Calculations on Zn3Mn2Sb4 (R3m) with r2SCAN+rVV10 yield an average volume per atom of 22 Å3/atom.
Calculations on Zn2HfMg (P6_3/mmc) with r2SCAN meta-GGA yield a formation enthalpy of -0.1 eV per atom.